DFT results

When CdZnSi$_{2}$P$_{4}$ (I-4, No. 82) (temperature: 300) is calculated with Boltzmann equation in PET-MAD, on a structure that the potential relaxed and DFT didn't, the directionally averaged lattice contribution to the thermal conductivity at 300 K (MLFF + BTE) is 12.81 W/m·K, the lattice thermal conductivity (LTC) along the highest-LTC direction, MLFF-based BTE, 300 K is 13.18 W/m·K, the Boltzmann-transport lattice thermal conductivity κ$_{l}$ along the poorest-conducting direction at 300 K from a machine-learned force field is 12.07 W/m·K, the ratio of largest to smallest principal lattice thermal conductivity at 300 K from the phonon Boltzmann equation with a machine-learnt potential is 1.09, the Tr(κ$_{L}$)/3 of the isotope-pure crystal at 300 K from the phonon Boltzmann equation with an ML interatomic potential is 13.32 W/m·K and the average fractional linewidth Γ/ω at T = 300 K from the phonon BTE with an ML potential is 0.80 %. We ran r²SCAN on the (001) surface of LiCu5V2S8 (P-42m) (remark: may be polar) and found that its γ$_{surf}$ is 0.39 J m⁻². We ran r²SCAN on Fe$_{3}$ScO$_{6}$ (Ia-3, No. 206) and found that its bulk modulus K is 197 GPa. We ran strained cells' levels (r²SCAN, without spin-orbit coupling) on In2GeS (I-42d) (temperature: 900, bands: hse06, carriers: holes, doping: 19) and found that its DP constant for holes is 0.9 eV. We ran G₀W₀@r²SCAN on Cs5RbIn2Bi2As2 (C2/m) (start: r²SCAN) and found that its minimum direct G0W0 band gap (r2SCAN starting point) is 1.17 eV and its E$_{g}$,dir − E$_{g}$ (G0W0 on r2SCAN) is 0.00 eV. We ran HSEsol on InGa$_{2}$Al$_{2}$Sb$_{5}$ (C2, No. 5) and found that its computed band gap E$_{g}$ is 1.35 eV. When Cu$_{3}$Ta$_{7}$O$_{19}$ (P6$_{3}$/m, No. 176) is calculated with r²SCAN+rVV10, the net magnetic moment μ is 0.00 Bohr magnetons per atom. We ran r²SCAN+rVV10 on a (100) slab of Na$_{3}$AgGeTe$_{4}$ (P-43n, No. 218) (remark: perhaps lowered by a distortion) and found that its γ$_{surf}$ is 0.31 J m⁻². We ran HSE on YSi8O (R-3m) and found that its computed smallest direct gap is 2.03 eV. When NaHf$_{6}$O$_{2}$(CN$_{2}$)$_{3}$F$_{15}$ (P-6m2, No. 187) is calculated with r²SCAN, the formation energy per atom is -2.85 eV atom⁻¹. We ran r²SCAN on MgCu$_{2}$Ge (P6$_{3}$/mmc, No. 194) and found that its formation energy per atom is -0.10 eV atom⁻¹. When Li$_{4}$FeH$_{6}$ (R-3c, No. 167) is calculated with r²SCAN+rVV10, the net magnetic moment μ is 0.00 Bohr magnetons per atom. We ran r²SCAN+rVV10 on K2NaAgAl4S8 (P21/c) and found that its bulk modulus K is 45 GPa. When InSiAsO$_{6}$ (P312, No. 149) (temperature: 500) is calculated with Boltzmann equation in r²SCAN, the directionally averaged lattice thermal conductivity κ$_{L}$ at 500 K from the r2SCAN phonon BTE is 11.40 W/m·K, the minimum principal component of κ$_{ph}$(500 K) from the BTE at the r²SCAN level is 9.56 W/m·K, the ratio of maximum to minimum directional lattice thermal conductivity at 500 K from the Boltzmann transport equation with the r2SCAN functional is 1.29, the average phonon linewidth-to-frequency ratio at 500 K from the Boltzmann transport equation with r2SCAN is 1.39 % and the relative coherence contribution to the lattice thermal conductivity at 500 K (BTE, r2SCAN) is 3.33 %. We ran r²SCAN+U on W$_{2}$O$_{3}$(PO$_{4}$)$_{2}$ (R-3m, No. 166) and found that its electronic contribution to the dielectric constant is 4.93, its lowest optical phonon frequency is 32 cm-1, its highest phonon frequency at Γ with the non-analytical term correction is 1352 cm-1, its greatest of the three principal refractive indices is 2.29 and its maximum principal value of the tungsten Born effective charge tensor is 10.57 e. We ran r²SCAN on NH$_{4}$AlGeO$_{4}$ (Cc, No. 9) and found that its electron effective mass for density of states calculations is 0.46 m0, its hole DOS mass is 5.01 m0, its closest approach in energy of the next band to the lowest conduction band in the vicinity of the CBM is 1.73 eV, its m*$_{e}$ along the lightest axis is 0.45 m0, its m*$_{e}$ along the heaviest axis is 0.47 m0 and its energy of the lowest opposite-spin conduction state above the conduction band minimum is 0.00 eV.